{"compound": "gaseous HfF4(NH3)⁻", "system": "doublet, in loosely held pieces, anion of: amminetetrafluorohafnium", "method": "ωB97X-D3(BJ)", "remark": "the ion is at best metastable", "stockholder (Hirshfeld) charge on Hf [e]": 0.48, "lowest Hirshfeld partial charge on any F atom [e]": -0.36, "highest Hirshfeld charge on any F atom [e]": -0.34, "unpaired spin population on hafnium from Hirshfeld analysis": 0.91, "Hirshfeld ρs per F atom": 0.02}
{"compound": "(101)-oriented α-cristobalite SiO₂ with a single-silanol surface concentration of 4.9 × 10¹⁴ cm⁻²", "system": "O atom (in CHCl3MoO2; bonded to C and Mo; accepting an H bond from O; one of 2 alike) of the adsorbed product of the step O-MoCl4* + HCOOH → O-MoCl3(O2CH)* + HCl (earlier: MoCl5 binds at O-H and loses Cl as HCl), areal coverage of 0.61 per square nanometer", "method": "r2SCAN ΔSCF on r2SCAN+rVV10 geometries", "remark": "not checked against measurements; the product may have lower forms", "O 1s core-level shift with respect to C-bound O in gaseous HCOOH [eV]": -0.07, "initial-state contribution to the O 1s core-level shift relative to O bonded to C in gas-phase HCOOH [eV]": 1.83, "final-state effect on the O 1s core-electron binding energy shift from O bonded to C in gaseous HCOOH [eV]": -1.90}